Crystal, Space group, Theory, Average volume per atom [Å³/atom]
Ba2ScO4 (barium scandium oxide), "I4/mmm, tetragonal", HSEsol, 15.9
CdHgMg2Se5Zn, "Cm, monoclinic", LDA, 25.7